Computed values

crystal & space group & method & D$_{calc}$ [g/cm³] & mean nearest-neighbour distance [Å] & lattice constant a [Å] & b [Å] & lattice parameter c [Å] & angle β between the conventional lattice vectors a and c [deg] \\
\hline
Zr$_{7}$HfC$_{5}$N$_{3}$ & Cm & r2SCAN & 7.554 & 2.308 & 11.40 & 6.589 & 5.700 & 109.4 \\